r2SCAN+rVV10 predicts that LiLu2AgO4 (P-3m1) has a CBM effective mass of 1.12 m₀.